AgCuS4 [P2/c]
functional: r²SCAN
elastic constant (C11): 87.1 GPa
elastic constant (C12): 34.1 GPa
elastic constant (C13): 41.6 GPa
elastic constant (C22): 44.7 GPa
elastic constant (C23): 32.5 GPa
elastic constant (C33): 88.4 GPa